DFT results

formula, symmetry, case, functional, remark, loss of lattice thermal conductivity (LTC) at room temperature [%], added lattice thermal resistivity Δ(1/κ_L) at room temperature [m K/kW]
3C-SiC, F-43m, "Cl on C's site, charge +2, 1 unpaired electron, no free-carrier scattering, 1e20 defects/cm³", r2SCAN + T-matrix and Boltzmann transport, this method missed its lab check on dopants that give free carriers; the defect's scattering is probably a little low; leaves out scattering by the defect's spin or reorientation; may not be converged in the phonon mesh, 52, 2.1